Formula  Symmetry  Theory  Result
K$_{2}$NaAlAs$_{2}$  Ibam  r²SCAN+rVV10  quadrupole coupling size (Na) 2.64 MHz; highest NQR line (Na) 1.41 MHz; field gradient Vzz (Al) 0.089 ×10²¹ V/m²; field gradient's asymmetry (Al) 0.19; quadrupole coupling size (Al) 0.317 MHz; highest NQR line (Al) 0.094 MHz
Rb$_{2}$ZnSbH  P2$_{1}$/m  r²SCAN+rVV10  quadrupole coupling size (Sb) 153 MHz; highest NQR line (Sb) 44.8 MHz; field gradient Vzz (H) 0.62 ×10²¹ V/m²; field gradient's asymmetry (H) 0.08; quadrupole coupling size (H) 0.043 MHz; highest NQR line (H) 0.033 MHz
CsRbSiTeSe$_{2}$  C2/m  r²SCAN+rVV10  quadrupole coupling size (Rb) 10.2 MHz; highest NQR line (Rb) 5.31 MHz; field gradient Vzz (Si) -3.03 ×10²¹ V/m²; field gradient's asymmetry (Si) 0.73; field gradient Vzz (Te) 54.1 ×10²¹ V/m²; field gradient's asymmetry (Te) 0.11
Ti3Mo3Ga2  R32  r2SCAN  quadrupole coupling size (Mo) 7.41 MHz; highest NQR line (Mo) 2.20 MHz; field gradient Vzz (Ga) 1.00 ×10²¹ V/m²; field gradient's asymmetry (Ga) 0.00; quadrupole coupling size (Ga) 4.13 MHz; highest NQR line (Ga) 2.07 MHz
V$_{2}$CrFe  P4/mmm  r2SCAN  quadrupole coupling size (Cr) 9.48 MHz; highest NQR line (Cr) 4.74 MHz; field gradient Vzz (Fe) 1.98 ×10²¹ V/m²; field gradient's asymmetry (Fe) 0.00
Cs$_{2}$CrTiS$_{4}$  Fddd  r²SCAN+rVV10  quadrupole coupling size (Cr) 13.8 MHz; highest NQR line (Cr) 7.85 MHz; field gradient Vzz (Ti) 3.88 ×10²¹ V/m²; field gradient's asymmetry (Ti) 0.65; quadrupole coupling size (Ti) 23.2 MHz; highest NQR line (Ti) 4.74 MHz
Ti$_{2}$BiSb  Pbcm  r2SCAN  quadrupole coupling size (Sb) 27.5 MHz; highest NQR line (Sb) 7.35 MHz
MgZnGeO$_{4}$  Imma  r2SCAN  quadrupole coupling size (Zn) 9.54 MHz; highest NQR line (Zn) 2.85 MHz; field gradient Vzz (Ge) -0.44 ×10²¹ V/m²; field gradient's asymmetry (Ge) 0.88; quadrupole coupling size (Ge) 2.11 MHz; highest NQR line (Ge) 0.328 MHz
C$_{18}$H$_{17}$NO$_{2}$S  P2$_{1}$  r²SCAN+rVV10  quadrupole coupling size (S) 45.5 MHz; highest NQR line (S) 24.1 MHz
BaSrMgAsP  Cmc2$_{1}$  r²SCAN+rVV10  quadrupole coupling size (Sr) 36.7 MHz; highest NQR line (Sr) 6.09 MHz; field gradient Vzz (Mg) -0.67 ×10²¹ V/m²; field gradient's asymmetry (Mg) 0.97; quadrupole coupling size (Mg) 3.23 MHz; highest NQR line (Mg) 0.859 MHz
Sr$_{2}$Gd$_{2}$Ge$_{2}$O  I4/mmm  r2SCAN  quadrupole coupling size (Gd) 370 MHz; highest NQR line (Gd) 187 MHz; field gradient Vzz (Ge) -2.32 ×10²¹ V/m²; field gradient's asymmetry (Ge) 0.00; quadrupole coupling size (Ge) 11.0 MHz; highest NQR line (Ge) 1.83 MHz
Y5CoIn2  Pbam  r2SCAN  quadrupole coupling size (In) 211 MHz; highest NQR line (In) 35.2 MHz
TiNi9Ga2  P4/mmm  r2SCAN  quadrupole coupling size (Ga) 0.312 MHz; highest NQR line (Ga) 0.156 MHz
BaZnAlGe$_{2}$  I$\bar{4}$m2  r2SCAN  quadrupole coupling size (Zn) 1.23 MHz; highest NQR line (Zn) 0.369 MHz; field gradient Vzz (Al) -0.16 ×10²¹ V/m²; field gradient's asymmetry (Al) 0.00; quadrupole coupling size (Al) 0.554 MHz; highest NQR line (Al) 0.166 MHz
TaNb4In  C2/m  r2SCAN  quadrupole coupling size (In) 71.0 MHz; highest NQR line (In) 11.7 MHz
Rh$_{5}$Ga$_{2}$Ge  Pbam  r2SCAN  quadrupole coupling size (Ge) 30.0 MHz; highest NQR line (Ge) 4.95 MHz
LaRuSn3  I4mm  r2SCAN  quadrupole coupling size (Ru) 12.7 MHz; highest NQR line (Ru) 3.81 MHz
MoRu  C2/m  r2SCAN  quadrupole coupling size (Ru) 24.4 MHz; highest NQR line (Ru) 6.57 MHz
Na$_{4}$CaGe$_{2}$Se$_{6}$  C2  r²SCAN+rVV10  quadrupole coupling size (Ge) 25.4 MHz; highest NQR line (Ge) 4.23 MHz
MnIn2TeO8  Cmmm  r²SCAN+U  quadrupole coupling size (In) 210 MHz; highest NQR line (In) 35.0 MHz; field gradient Vzz (Te) 5.96 ×10²¹ V/m²; field gradient's asymmetry (Te) 0.00
VNiPt  Imm2  r2SCAN  quadrupole coupling size (Ni) 9.52 MHz; highest NQR line (Ni) 5.19 MHz
La2NiPd3As4  P-4m2  r2SCAN  quadrupole coupling size (Ni) 2.02 MHz; highest NQR line (Ni) 1.01 MHz
Au$_{2}$InSb  P$\bar{6}$m2  r2SCAN  quadrupole coupling size (Sb) 49.8 MHz; highest NQR line (Sb) 15.0 MHz
LuUCu4Si4  P4/mmm  r2SCAN  quadrupole coupling size (Cu) 7.27 MHz; highest NQR line (Cu) 3.99 MHz
CaRuGe  P4/nmm  r2SCAN  quadrupole coupling size (Ru) 89.5 MHz; highest NQR line (Ru) 26.9 MHz; field gradient Vzz (Ge) 0.87 ×10²¹ V/m²; field gradient's asymmetry (Ge) 0.00; quadrupole coupling size (Ge) 4.13 MHz; highest NQR line (Ge) 0.689 MHz
LaMgPd$_{2}$Al  P4/nmm  r2SCAN  quadrupole coupling size (Mg) 0.953 MHz; highest NQR line (Mg) 0.286 MHz; field gradient Vzz (Al) -0.37 ×10²¹ V/m²; field gradient's asymmetry (Al) 0.00; quadrupole coupling size (Al) 1.31 MHz; highest NQR line (Al) 0.393 MHz
Sr$_{2}$BiO$_{4}$  Pbam  r2SCAN  quadrupole coupling size (Bi) 268 MHz; highest NQR line (Bi) 42.4 MHz
LaAuIn  Pnma  r2SCAN  quadrupole coupling size (In) 176 MHz; highest NQR line (In) 29.3 MHz
CaNi$_{4}$SbP$_{2}$  P4/mmm  r2SCAN  quadrupole coupling size (Ni) 11.0 MHz; highest NQR line (Ni) 5.51 MHz; field gradient Vzz (Sb) 3.17 ×10²¹ V/m²; field gradient's asymmetry (Sb) 0.00; quadrupole coupling size (Sb) 41.6 MHz; highest NQR line (Sb) 12.5 MHz
La$_{2}$GdMg$_{3}$Rh$_{2}$Pt  Amm2  r2SCAN  quadrupole coupling size (Gd) 108 MHz; highest NQR line (Gd) 54.3 MHz; field gradient Vzz (Rh) 6.85 ×10²¹ V/m²; field gradient's asymmetry (Rh) 0.70
Hf$_{2}$BCl$_{2}$  R$\bar{3}$m  r²SCAN+rVV10  quadrupole coupling size (B) 0.077 MHz; highest NQR line (B) 0.038 MHz; field gradient Vzz (Cl) 0.81 ×10²¹ V/m²; field gradient's asymmetry (Cl) 0.00; quadrupole coupling size (Cl) 1.60 MHz; highest NQR line (Cl) 0.798 MHz
Ni$_{8}$In$_{2}$Bi  P4/mmm  r2SCAN  quadrupole coupling size (Bi) 227 MHz; highest NQR line (Bi) 37.9 MHz